Computed values

rhombohedral CS14 (space group R-3m) was studied in evGW0@r2SCAN, where its calculated Eg (direct) equals 4.828 eV. Rh2CuAl4 (space group R-3m) was studied in MACE-MPA-0 (machine-learned potential), where its Hill shear modulus equals 49.70 GPa, its isotropic Young's modulus in the Voigt–Reuss–Hill (VRH) scheme equals 133.8 GPa, its elastic constant C11 equals 250.0 GPa, its elastic constant C12 equals 113.3 GPa, its elastic constant C13 equals 91.13 GPa and its elastic constant C33 equals 221.6 GPa. Within r2SCAN+D3(BJ)-ATM, tetragonal Mg2Pt2ZnIn (space group P-4m2) (under 2 GPa pressure) is found to have an atomic volume of 19 A^3/atom. Within MACE-MPA-0 (machine-learned potential), delafossite PdCoO2 (space group R-3m) is found to have an atomic volume of 11 A^3/atom. tetragonal ReFeAl (space group I4mm) was studied in LDA, where its calculated energy band gap equals 0.0 eV. Within GGA-PBE, hexagonal SrHoNi4C7 (space group P63mc) is found to have a unit-cell parameter a of 5.585 angstrom and a lattice parameter c of 11.31 angstrom. hexagonal Zr3ReAl3Si2 (space group P-62m) (uniaxial strain ∥ [0001]: +3%) was studied in vdW-DF3-opt2, where its average DOS within approximately ±0.2 eV of the Fermi level equals 0.563 states/eV per atom. Au2CdGeSe4 (space group Amm2) was studied in r²SCAN, where its crystallographic density Dx equals 7.038 g/cm³, its average nearest-neighbor distance equals 2.495 angstrom, its unit-cell parameter a equals 4.284 angstrom, its lattice constant b equals 8.441 angstrom, its lattice parameter c equals 11.68 angstrom and its average distance from the Se site to its 4 nearest neighbors equals 2.581 angstrom. Within GGA-PBEsol, Hf2MnAu9 (space group P4/mmm) (remark: doubtful) is found to have an average nearest-neighbor distance of 2.883 angstrom and a lattice parameter c of 12.05 angstrom. Within rVV10, monoclinic C5H8F4N2O (space group C2/c) is found to have an E_f of -0.3 eV atom⁻¹. TbMnSb2 (space group P4/nmm) was studied in HSE, where its total magnetic moment per atom equals 1.6 Bohr magnetons per atom. Experimentally, TeO2 (P41212) has a = 4.79 Å (α (paratellurite), single crystal) and a density of 6 g/cm³ (α (paratellurite), single crystal). paratellurite (TeO2) was studied in HSE, where its unit-cell parameter a equals 4.864 angstrom, its lattice parameter c equals 7.686 angstrom and its crystallographic density Dx equals 5.830 g/cm³.